Simulation summary

| Crystal | Space group | Case | Theory | ΔQ (-1/-2) [amu^½ Å] | Largest atomic displacement between the -1 and -2 charge states [Å] |
|---|---|---|---|---|---|
| hafnium dioxide | Pca21 | oxygen vacancy defect, at the O site with 4 Hf neighbors (average distance 2.18 Å), spin moment 1 μB in the -1 charge state and 0 μB in the -2 charge state | HISS | 2.55 | 0.12 |